HSE06 run on HfO2/SiO2/strained-Si0.5Ge0.5(001) stack (Si in-plane lattice parameter), Hf atom (bonded to 6 O at 1.97 to 2.20 Å; 4.9 Å into the amorphous HfO2 from the SiO2/HfO2 interface nearest the channel's upper face) in a stack (remark: one small model of the interface; the alloy is an ordered stand-in) finished: intrinsic-atomic-orbital (IAO) charge of Hf (ground state) = 1.56 e
HSE06 run on Si(110)/SiO2/HfO2 stack, Hf atom (bonded to 6 O at 1.97 to 2.53 Å; 1.9 Å from the defect's centre; 1.1 Å into the amorphous HfO2 from the SiO2/HfO2 interface nearest the channel's upper face) at an O vacancy (charge 0; 0.9 Å into the amorphous HfO2 from the SiO2/HfO2 interface nearest the channel's upper face) in a stack (remark: one small model of the interface) finished: intrinsic-atomic-orbital (IAO) charge of Hf (ground state) = 1.24 e
HSE06 run on a-Hf0.5Zr0.5O2 on a-SiO2, Hf atom (bonded to 6 O at 1.98 to 2.17 Å; 4.1 Å from the defect's centre; 3.3 Å into the amorphous Hf0.5Zr0.5O2 from the interface) at interstitial H (charge +2; spin moment 1 μB; 5.0 Å into the amorphous Hf0.5Zr0.5O2 from the interface) in a stack (remark: one small model of the interface) finished: intrinsic-atomic-orbital (IAO) charge of Hf (ground state) = 1.51 e
HSE06 run on monoclinic HfO2(001) on amorphous SiO2, Hf atom (bonded to 6 O at 2.00 to 2.14 Å; 2.3 Å from the defect's centre; 4.2 Å into the monoclinic HfO2 from the interface) at an O vacancy (charge +2; 2.5 Å into the monoclinic HfO2 from the interface) in a stack (remark: one small model of the interface) finished: intrinsic-atomic-orbital (IAO) charge of Hf (ground state) = 1.51 e